Simulation summary

compound, space group, case, functional, result
Al2ZrO5, Cmcm, -, DFT-r2SCAN, lowest optical phonon at the zone centre (negative if imaginary) -54.96 cm⁻¹; mean electronic relative permittivity 3.441; long-wavelength refractive index (mean over directions) 1.855
Sc3ZnAl2, P4/mmm, -3% biaxial strain in the (110) plane, MACE-MPA-0 (machine-learned potential), lowest optical phonon at the zone centre (negative if imaginary) 115.1 cm⁻¹
ZrAuAg4, P6/mmm, -, DFT-PBEsol, lowest optical phonon at the zone centre (negative if imaginary) -37.88 cm⁻¹
Cs2SrCaCl6, Fm-3m, -, DFT-PBEsol, lowest optical phonon at the zone centre (negative if imaginary) -44.42 cm⁻¹; mean electronic relative permittivity 2.741; long-wavelength refractive index (mean over directions) 1.656; birefringence (extraordinary less ordinary index) 0.000